Simulation summary

Q: What does EAM (force field) give for TaPd (Pm-3m)?
A: The energy relative to the P4/nmm phase is 180.8 meV atom⁻¹.

Task: estimate the PBEsol result for SnS (Pmn21) (remark: doubtful: it includes the strain energy of another functional's geometry).
Answer: energy relative to the P4/nmm phase -93.83 meV atom⁻¹

Task: estimate the N12 result for sodium hydrogen selenide (C2/m) (remark: doubtful: it includes the strain energy of another functional's geometry).
Answer: energy relative to the P4/nmm phase 29.37 meV atom⁻¹